1. Y2NiCu3Ga4 in P-4m2, no. 115: DFT-r2SCAN ħΩ_p 5.2 eV, r.m.s. band velocity at the Fermi level 0.59 ×10⁶ m/s, sum of the spin-up and spin-down DOS at the Fermi energy 0.49 per eV per atom, electron–phonon coupling constant λ 0.48, transport EPC parameter 0.50, λtr-weighted median phonon energy 13 meV